DFT results

Compound	System	Method	Remark	Result
neutral Sr atom interacting with a neutral Hf atom in vacuum	lowest potential curve found, separated-atom asymptote set to zero	scalar-relativistic Hartree-Fock	not checked against measurements; lacks spin-orbit coupling, which matters here	energy relative to the separated atoms at R = 1.8 Å 12.08 eV; energy relative to the separated atoms at R = 2 Å 6.518 eV; energy relative to the separated atoms at R = 2.2 Å 3.749 eV; energy relative to the separated atoms at R = 2.4 Å 2.139 eV; energy relative to the separated atoms at R = 2.6 Å 1.115 eV; energy relative to the separated atoms at R = 2.8 Å 0.490 eV
neutral F atom interacting with a neutral Fe atom in vacuum	lowest potential curve found, separated-atom asymptote set to zero	scalar-relativistic CCSD(T)	not checked against measurements	energy relative to the separated atoms at R = 0.4 Å 942.6 eV; energy relative to the separated atoms at R = 0.45 Å 653.4 eV; energy relative to the separated atoms at R = 0.5 Å 459.4 eV; energy relative to the separated atoms at R = 0.6 Å 239.8 eV; energy relative to the separated atoms at R = 0.7 Å 135.0 eV; energy relative to the separated atoms at R = 0.8 Å 80.75 eV
neutral Cr atom interacting with a neutral Ir atom in vacuum	lowest potential curve found, separated-atom asymptote set to zero	scalar-relativistic CCSD(T)	not checked against measurements; lacks spin-orbit coupling, which matters here	energy relative to the separated atoms at R = 1 Å 135.2 eV; energy relative to the separated atoms at R = 1.1 Å 79.99 eV; energy relative to the separated atoms at R = 1.2 Å 46.17 eV; energy relative to the separated atoms at R = 1.3 Å 25.69 eV; energy relative to the separated atoms at R = 1.4 Å 13.42 eV; energy relative to the separated atoms at R = 1.5 Å 6.221 eV
neutral Mn atom interacting with a neutral Ni atom in vacuum	lowest potential curve found, separated-atom asymptote set to zero	scalar-relativistic ωB97M-V	not checked against measurements	energy relative to the separated atoms at R = 0.6 Å 583.5 eV; energy relative to the separated atoms at R = 0.7 Å 321.5 eV; energy relative to the separated atoms at R = 0.8 Å 187.2 eV; energy relative to the separated atoms at R = 0.9 Å 111.2 eV; energy relative to the separated atoms at R = 1 Å 66.38 eV; energy relative to the separated atoms at R = 1.1 Å 40.13 eV
neutral Fe atom interacting with a neutral Kr atom in vacuum	lowest potential curve found, separated-atom asymptote set to zero	scalar-relativistic MP2	not checked against measurements; far from CCSD(T), as second order isn't enough	energy relative to the separated atoms at R = 1.4 Å 19.24 eV
neutral Na atom interacting with a neutral Ba atom in vacuum	lowest potential curve found, separated-atom asymptote set to zero	scalar-relativistic PBE0	not checked against measurements	energy relative to the separated atoms at R = 1.1 Å 75.11 eV; energy relative to the separated atoms at R = 1.2 Å 53.71 eV; energy relative to the separated atoms at R = 1.3 Å 39.19 eV; energy relative to the separated atoms at R = 1.4 Å 28.82 eV; energy relative to the separated atoms at R = 1.5 Å 21.25 eV; energy relative to the separated atoms at R = 1.6 Å 15.54 eV
neutral Rb atom interacting with a neutral Rh atom in vacuum	lowest potential curve found, separated-atom asymptote set to zero	scalar-relativistic LDA	not checked against measurements	energy relative to the separated atoms at R = 0.7 Å 808.8 eV; energy relative to the separated atoms at R = 0.8 Å 496.4 eV; energy relative to the separated atoms at R = 0.9 Å 302.2 eV; energy relative to the separated atoms at R = 1 Å 183.4 eV; energy relative to the separated atoms at R = 1.1 Å 112.2 eV; energy relative to the separated atoms at R = 1.2 Å 69.00 eV
neutral He atom interacting with a neutral Pd atom in vacuum	lowest potential curve found, separated-atom asymptote set to zero	scalar-relativistic CCSD(T)	not checked against measurements	energy relative to the separated atoms at R = 0.3 Å 811.7 eV; energy relative to the separated atoms at R = 0.35 Å 562.2 eV; energy relative to the separated atoms at R = 0.4 Å 394.8 eV; energy relative to the separated atoms at R = 0.45 Å 281.4 eV; energy relative to the separated atoms at R = 0.5 Å 203.9 eV; energy relative to the separated atoms at R = 0.6 Å 112.3 eV
neutral Si atom interacting with a neutral Mo atom in vacuum	lowest potential curve found, separated-atom asymptote set to zero	scalar-relativistic ωB97M-V	not checked against measurements	energy relative to the separated atoms at R = 0.5 Å 1129.0 eV; energy relative to the separated atoms at R = 0.6 Å 638.0 eV; energy relative to the separated atoms at R = 0.7 Å 391.8 eV; energy relative to the separated atoms at R = 0.8 Å 251.6 eV; energy relative to the separated atoms at R = 0.9 Å 162.7 eV; energy relative to the separated atoms at R = 1 Å 104.2 eV
an isolated pair of neutral Ar and Bi atoms	lowest electronic state found, relative to the separate atoms	scalar-relativistic MP2	not checked against measurements; lacks spin-orbit coupling, which matters here	energy relative to the separated atoms at R = 1 Å 193.8 eV; energy relative to the separated atoms at R = 1.1 Å 132.4 eV; energy relative to the separated atoms at R = 1.2 Å 91.65 eV; energy relative to the separated atoms at R = 1.3 Å 63.78 eV; energy relative to the separated atoms at R = 1.4 Å 44.49 eV; energy relative to the separated atoms at R = 1.5 Å 31.09 eV
an isolated pair of neutral Cl and Co atoms	lowest electronic state found, relative to the separate atoms	scalar-relativistic MP2	not checked against measurements	energy relative to the separated atoms at R = 0.5 Å 880.5 eV; energy relative to the separated atoms at R = 0.6 Å 503.5 eV; energy relative to the separated atoms at R = 0.7 Å 276.0 eV; energy relative to the separated atoms at R = 0.8 Å 153.8 eV; energy relative to the separated atoms at R = 0.9 Å 90.09 eV; energy relative to the separated atoms at R = 1 Å 55.42 eV
neutral Rh atom interacting with a neutral Xe atom in vacuum	lowest potential curve found, separated-atom asymptote set to zero	scalar-relativistic LDA	not checked against measurements	energy relative to the separated atoms at R = 0.8 Å 667.3 eV; energy relative to the separated atoms at R = 0.9 Å 423.2 eV; energy relative to the separated atoms at R = 1 Å 270.8 eV; energy relative to the separated atoms at R = 1.1 Å 172.4 eV; energy relative to the separated atoms at R = 1.2 Å 110.1 eV; energy relative to the separated atoms at R = 1.3 Å 70.67 eV
neutral N atom interacting with a neutral Mn atom in vacuum	lowest potential curve found, separated-atom asymptote set to zero	scalar-relativistic ωB97M-V	not checked against measurements	energy relative to the separated atoms at R = 0.125 Å 8682.8 eV; energy relative to the separated atoms at R = 0.15 Å 6329.0 eV; energy relative to the separated atoms at R = 0.2 Å 3628.5 eV; energy relative to the separated atoms at R = 0.25 Å 2239.4 eV; energy relative to the separated atoms at R = 0.3 Å 1472.7 eV; energy relative to the separated atoms at R = 0.35 Å 1021.5 eV
an isolated pair of neutral Li and Rh atoms	lowest electronic state found, relative to the separate atoms	scalar-relativistic CCSD(T)	not checked against measurements	energy relative to the separated atoms at R = 1.4 Å 2.387 eV; energy relative to the separated atoms at R = 1.5 Å 1.340 eV; energy relative to the separated atoms at R = 1.6 Å 0.426 eV; energy relative to the separated atoms at R = 1.8 Å -0.760 eV; energy relative to the separated atoms at R = 2 Å -1.494 eV
neutral Ne atom interacting with a neutral Xe atom in vacuum	lowest potential curve found, separated-atom asymptote set to zero	scalar-relativistic Hartree-Fock	the same calculation in r2SCAN missed its lab check on noble gases' repulsion below 80 eV	energy relative to the separated atoms at R = 0.2 Å 9638.5 eV; energy relative to the separated atoms at R = 0.25 Å 5945.8 eV; energy relative to the separated atoms at R = 0.3 Å 3950.7 eV; energy relative to the separated atoms at R = 0.35 Å 2763.4 eV; energy relative to the separated atoms at R = 0.4 Å 1971.7 eV; energy relative to the separated atoms at R = 0.45 Å 1427.9 eV
neutral Fe atom interacting with a neutral Xe atom in vacuum	lowest potential curve found, separated-atom asymptote set to zero	scalar-relativistic CCSD(T)	not checked against measurements	energy relative to the separated atoms at R = 2 Å 3.865 eV; energy relative to the separated atoms at R = 2.6 Å 0.901 eV; energy relative to the separated atoms at R = 2.8 Å 0.598 eV; energy relative to the separated atoms at R = 3 Å 0.385 eV; energy relative to the separated atoms at R = 3.25 Å 0.197 eV
neutral Ar atom interacting with a neutral V atom in vacuum	lowest potential curve found, separated-atom asymptote set to zero	scalar-relativistic PBE0	not checked against measurements	energy relative to the separated atoms at R = 1.8 Å 3.477 eV; energy relative to the separated atoms at R = 2 Å 1.468 eV; energy relative to the separated atoms at R = 2.2 Å 0.620 eV; energy relative to the separated atoms at R = 2.4 Å 0.278 eV; energy relative to the separated atoms at R = 2.6 Å 0.140 eV; energy relative to the separated atoms at R = 2.8 Å 0.080 eV
an isolated pair of neutral Zr and Pt atoms	lowest electronic state found, relative to the separate atoms	scalar-relativistic PBE0	not checked against measurements; lacks spin-orbit coupling, which matters here	energy relative to the separated atoms at R = 1.1 Å 144.6 eV; energy relative to the separated atoms at R = 1.2 Å 88.24 eV; energy relative to the separated atoms at R = 1.3 Å 53.36 eV; energy relative to the separated atoms at R = 1.4 Å 31.32 eV; energy relative to the separated atoms at R = 1.5 Å 17.17 eV; energy relative to the separated atoms at R = 1.6 Å 8.258 eV
neutral Na atom interacting with a neutral Re atom in vacuum	lowest potential curve found, separated-atom asymptote set to zero	scalar-relativistic MP2	not checked against measurements; lacks spin-orbit coupling, which matters here	energy relative to the separated atoms at R = 1.5 Å 13.17 eV; energy relative to the separated atoms at R = 1.6 Å 9.429 eV; energy relative to the separated atoms at R = 1.8 Å 5.115 eV; energy relative to the separated atoms at R = 2 Å 2.892 eV; energy relative to the separated atoms at R = 2.6 Å 0.285 eV
neutral Rb atom interacting with a neutral Nb atom in vacuum	lowest potential curve found, separated-atom asymptote set to zero	scalar-relativistic MP2	not checked against measurements; less sure, as one determinant describes the pair poorly	energy relative to the separated atoms at R = 2.2 Å 1.568 eV; energy relative to the separated atoms at R = 2.4 Å 0.506 eV; energy relative to the separated atoms at R = 2.6 Å 0.001 eV; energy relative to the separated atoms at R = 2.8 Å -0.232 eV
neutral B atom interacting with a neutral Kr atom in vacuum	lowest potential curve found, separated-atom asymptote set to zero	scalar-relativistic r²SCAN	not checked against measurements	energy relative to the separated atoms at R = 0.9 Å 68.55 eV; energy relative to the separated atoms at R = 1 Å 44.69 eV; energy relative to the separated atoms at R = 1.1 Å 29.06 eV; energy relative to the separated atoms at R = 1.2 Å 18.97 eV; energy relative to the separated atoms at R = 1.3 Å 12.51 eV; energy relative to the separated atoms at R = 1.4 Å 8.365 eV
an isolated pair of neutral Al and Ag atoms	lowest electronic state found, relative to the separate atoms	scalar-relativistic LDA	not checked against measurements	energy relative to the separated atoms at R = 0.2 Å 10942.5 eV; energy relative to the separated atoms at R = 0.25 Å 6712.3 eV; energy relative to the separated atoms at R = 0.3 Å 4421.4 eV; energy relative to the separated atoms at R = 0.35 Å 3081.9 eV; energy relative to the separated atoms at R = 0.4 Å 2192.9 eV; energy relative to the separated atoms at R = 0.45 Å 1572.8 eV
neutral Ti atom interacting with a neutral V atom in vacuum	lowest potential curve found, separated-atom asymptote set to zero	scalar-relativistic ωB97M-V	not checked against measurements	energy relative to the separated atoms at R = 0.2 Å 9581.4 eV; energy relative to the separated atoms at R = 0.25 Å 5975.8 eV; energy relative to the separated atoms at R = 0.3 Å 3872.6 eV; energy relative to the separated atoms at R = 0.35 Å 2591.9 eV; energy relative to the separated atoms at R = 0.4 Å 1801.7 eV; energy relative to the separated atoms at R = 0.45 Å 1300.7 eV
an isolated pair of neutral Sn and Ta atoms	lowest electronic state found, relative to the separate atoms	scalar-relativistic CCSD(T)	not checked against measurements; lacks spin-orbit coupling, which matters here; less sure, as one determinant describes the pair poorly	energy relative to the separated atoms at R = 1.6 Å 22.24 eV